First-principles data

r2SCAN run on Hf2ZrNiPd3As4 in Pm, no. 6 finished: states at the Fermi level per eV per atom of its element (Hf 5d) = 0.14, states at the Fermi level per eV per atom of its element (Zr 4d) = 0.13, states at the Fermi level per eV per atom of its element (Ni 3d) = 0.10, states at the Fermi level per eV per atom of its element (Pd 4d) = 0.056, states at the Fermi level per eV per atom of its element (As 4s) = 0.003, states at the Fermi level per eV per atom of its element (As 4p) = 0.053
r2SCAN run on Mg3Au2Zn2P4 in P-3m1, no. 164 finished: states at the Fermi level per eV per atom of its element (Au 5d) = 0.048, states at the Fermi level per eV per atom of its element (Zn 3d) = 0.001, states at the Fermi level per eV per atom of its element (P 3p) = 0.067
r2SCAN run on Zr3Rh in I-42m, no. 121 finished: states at the Fermi level per eV per atom of its element (Zr 4d) = 1.17, states at the Fermi level per eV per atom of its element (Rh 4d) = 0.37
r2SCAN run on Ni14GeAs in P4/mmm finished: states at the Fermi level per eV per atom of its element (Ni 3d) = 1.04, states at the Fermi level per eV per atom of its element (Ge 4s) = 0.066, states at the Fermi level per eV per atom of its element (Ge 4p) = 0.20, states at the Fermi level per eV per atom of its element (As 4s) = 0.078, states at the Fermi level per eV per atom of its element (As 4p) = 0.26
r2SCAN run on Sc2CoCu2 in I4/mmm finished: states at the Fermi level per eV per atom of its element (Sc 3d) = 0.42, states at the Fermi level per eV per atom of its element (Co 3d) = 0.19, states at the Fermi level per eV per atom of its element (Cu 3d) = 0.048
r2SCAN run on Ca4AlSn3 in Pmm2, no. 25 finished: states at the Fermi level per eV per atom of its element (Ca 3d) = 0.23, states at the Fermi level per eV per atom of its element (Al 3p) = 0.36, states at the Fermi level per eV per atom of its element (Sn 5s) = 0.012, states at the Fermi level per eV per atom of its element (Sn 5p) = 0.17
r2SCAN run on NiSc6Se5 in C2/m finished: states at the Fermi level per eV per atom of its element (Ni 3d) = 0.11, states at the Fermi level per eV per atom of its element (Sc 3d) = 0.35, states at the Fermi level per eV per atom of its element (Se 4p) = 0.034
r2SCAN run on Li2La3In4 in C2/m finished: states at the Fermi level per eV per atom of its element (La 5d) = 0.44, states at the Fermi level per eV per atom of its element (La 4f) = 0.027, states at the Fermi level per eV per atom of its element (In 5s) = 0.010, states at the Fermi level per eV per atom of its element (In 5p) = 0.10